crystal	space group	system	method	remark	gallium-69 contact hyperfine constant [MHz]	⁶⁹Ga anisotropic hyperfine parameter b (A∥ = a + 2b) [MHz]
wurtzite GaN	P63mc	interstitial Ag, charge +2, spin 1/2, about Cs symmetry, nucleus: Ga with 4 N at 1.90 to 2.01 Å and 1 Ag at 2.57 Å, 2.01 Å from the atom with the most spin, mean of 2 alike	HSE06	the isotropic part lacks core polarization	-78.5	-1.43
β-Ga2O3	-	S–In defect pair (S_O–In_Ga), charge +1, spin 1/2, on the O site with 3 Ga at a mean 1.91 Å and the Ga site with 6 O at a mean 2.00 Å, about C1 symmetry, nucleus: Ga with 4 O at 1.81 to 1.89 Å, 2.88 Å from the atom with the most spin	r2SCAN on HSE06 geometries	this charge is never the stable one; the isotropic part lacks core polarization; in a test radical the isotropic part was over 25% off the all-electron value	-42.2	-1.25